Calculated properties

* gaseous AsH(NEtMe)2⁻, doublet, anion of: bis(ethylmethylamino)arsine: ωB97X-D3(BJ) (remark: the ion is at best metastable) Hirshfeld charge on the As atom -0.04 e, Hirshfeld charge on the lone H on the central As -0.06 e, Hirshfeld charge on each ethylmethylamido ligand -0.45 e, Hirshfeld spin population on the As atom 0.57, Hirshfeld spin population on the lone H on the central As 0.01, Hirshfeld spin population on each ethylmethylamido ligand 0.21